crystal  symmetry  system  theory  remark  result
LiNbO3-type ZnTiO3  R3c  holes  HSE06 with spin–orbit coupling  -  Seebeck coefficient at 300 K (doping 1e+18 per cm³) 665 μV/K; Seebeck coefficient at 300 K (doping 1e+19 per cm³) 467 μV/K; Seebeck coefficient at 300 K (doping 1e+20 per cm³) 273 μV/K; Seebeck coefficient at 300 K (doping 1e+21 per cm³) 113 μV/K
Ge1 N4 Sn1 Zn2  Pmn2_1  conduction-band electrons  HSE06 with spin–orbit coupling  -  Seebeck coefficient at 300 K (doping 1e+18 per cm³) -271 μV/K; Seebeck coefficient at 300 K (doping 1e+19 per cm³) -105 μV/K; Seebeck coefficient at 300 K (doping 1e+20 per cm³) -28 μV/K
Pb(OH)I  Pnma  electrons  HSE06 with spin–orbit coupling  -  Seebeck coefficient at 300 K (doping 1e+18 per cm³) -583 μV/K; Seebeck coefficient at 300 K (doping 1e+19 per cm³) -387 μV/K; Seebeck coefficient at 300 K (doping 1e+20 per cm³) -202 μV/K; Seebeck coefficient at 300 K (doping 1e+21 per cm³) -63 μV/K
Li1 O6 Sr3 Ta1  R-3c  free holes  HSE06 with spin–orbit coupling  -  Seebeck coefficient at 300 K (doping 1e+18 per cm³) 720 μV/K; Seebeck coefficient at 300 K (doping 1e+19 per cm³) 522 μV/K; Seebeck coefficient at 300 K (doping 1e+20 per cm³) 325 μV/K; Seebeck coefficient at 300 K (doping 1e+21 per cm³) 141 μV/K
WC-type ZrTe  -  free holes  r²SCAN with spin–orbit coupling  The undoped crystal's own electrons and holes change the coefficient by 10 μV/K or more up to 10²⁰ per cm³ at 300 K, up to 10²⁰ at 600 K and up to 10²¹ at 900 K, and the second set's often at heavier doping and lower temperature too. Those values hang on the overlap, and on giving electrons and holes the same relaxation time. r2SCAN can close a real gap. HSE06 gives these bands no gap  Seebeck coefficient at 300 K (doping 1e+18 per cm³) 38 μV/K; Seebeck coefficient at 300 K (doping 1e+19 per cm³) 39 μV/K; Seebeck coefficient at 300 K (doping 1e+20 per cm³) 43 μV/K; Seebeck coefficient at 300 K (doping 1e+21 per cm³) 28 μV/K
Bi1 Mg1 P1 Sr2  Cmc2_1  free holes  HSE06 with spin–orbit coupling  -  Seebeck coefficient at 300 K (doping 1e+18 per cm³) 329 μV/K; Seebeck coefficient at 300 K (doping 1e+19 per cm³) 155 μV/K; Seebeck coefficient at 300 K (doping 1e+20 per cm³) 59 μV/K
PbC10N2H8Br2  C2/m  conduction-band electrons  r²SCAN with spin–orbit coupling  -  Seebeck coefficient at 300 K (doping 1e+18 per cm³) -627 μV/K; Seebeck coefficient at 300 K (doping 1e+19 per cm³) -428 μV/K; Seebeck coefficient at 300 K (doping 1e+20 per cm³) -234 μV/K; Seebeck coefficient at 300 K (doping 1e+21 per cm³) -58 μV/K
O7 Pb1 Ti3  P2_1/m  conduction-band electrons  r²SCAN with spin–orbit coupling  -  Seebeck coefficient at 300 K (doping 1e+18 per cm³) -700 μV/K; Seebeck coefficient at 300 K (doping 1e+19 per cm³) -502 μV/K; Seebeck coefficient at 300 K (doping 1e+20 per cm³) -304 μV/K; Seebeck coefficient at 300 K (doping 1e+21 per cm³) -111 μV/K
F6 O6 Sb4 Zn3  I-43m  conduction-band electrons  r²SCAN with spin–orbit coupling  -  Seebeck coefficient at 300 K (doping 1e+18 per cm³) -485 μV/K; Seebeck coefficient at 300 K (doping 1e+19 per cm³) -289 μV/K; Seebeck coefficient at 300 K (doping 1e+20 per cm³) -117 μV/K; Seebeck coefficient at 300 K (doping 1e+21 per cm³) -29 μV/K
As1 Ba1 Cu1  P6_3/mmc  free holes  r²SCAN with spin–orbit coupling  The undoped crystal's own electrons and holes change the coefficient by 10 μV/K or more up to 10²⁰ per cm³ at 300 K, up to 10²⁰ at 600 K and up to 10²⁰ at 900 K, and the second set's often at heavier doping and lower temperature too. Those values, of which some even have their sign reversed, hang on the overlap, and on giving electrons and holes the same relaxation time. r2SCAN can close a real gap. HSE06 gives these bands a gap of 0.10 eV  Seebeck coefficient at 300 K (doping 1e+18 per cm³) -2 μV/K; Seebeck coefficient at 300 K (doping 1e+19 per cm³) 0 μV/K; Seebeck coefficient at 300 K (doping 1e+20 per cm³) 18 μV/K; Seebeck coefficient at 300 K (doping 1e+21 per cm³) 20 μV/K
Ag2 S1 Sn1 Te3 Zn1  Cm  conduction-band electrons  HSE06 with spin–orbit coupling  -  Seebeck coefficient at 300 K (doping 1e+18 per cm³) -212 μV/K; Seebeck coefficient at 300 K (doping 1e+19 per cm³) -97 μV/K; Seebeck coefficient at 300 K (doping 1e+20 per cm³) -57 μV/K
S1 Se1 Zn2  P3m1  conduction-band electrons  r²SCAN with spin–orbit coupling  -  Seebeck coefficient at 300 K (doping 1e+18 per cm³) -271 μV/K; Seebeck coefficient at 300 K (doping 1e+19 per cm³) -105 μV/K; Seebeck coefficient at 300 K (doping 1e+20 per cm³) -28 μV/K